Simulation summary

Q: What does r2SCAN molecular dynamics give for the recoil ejection of AlF from the surface of rearranged form of amorphous Al2O3 with F (kick along the outward normal to the group AlF as a whole with ligands that it shared with its neighbours, which has 4 Al-O, 1 Al-F and 1 F-Al bonds to the surface and whose Al lies 2.99 Å below the highest atom, 1.11 nm² cell at 0 K) (remark: not checked against measurements; a learned potential made the glass; the threshold for a recoil of one of its atoms alone could be quite different)?
A: The threshold recoil energy (at which the Al leaves as AlF2) is 20.5 eV.

Q: What does r2SCAN molecular dynamics give for the recoil ejection of SiH2 from the surface of Si(110):H (1 H per top Si) + 0.8 HCl/nm² (kick along the outward normal to the group SiH2 as a whole, which has 2 Si-Si bonds to the surface and whose Si lies 1.36 Å below the highest atom, 1.25 nm² cell at 0 K) (remark: this method missed its lab check on differences between elements' cohesive energies; the threshold for a recoil of one of its atoms alone could be quite different)?
A: The threshold recoil energy is 6.54 eV and the ratio of the threshold recoil energy to the frozen-atom removal energy is 1.23.